DFT results

MgAuAl (P-62m, #189) by r2SCAN => volume 18 Å³ per atom
Sr2Y2Bi2P (I4/mmm) by r2SCAN+rVV10 => volume 34 Å³ per atom
Cr$_2$ZrO$_8$ (Pmn2$_1$, #31) by r2SCAN => volume 17 Å³ per atom
RbLuAs$_2$S$_7$ (C2, #5) by r2SCAN+rVV10 => volume 27 Å³ per atom